Calculated properties

At the r²SCAN level, the (100) surface of Sc3InN4 (I4/mmm) (11.3 Å film) shows an electron affinity of 2.50 eV.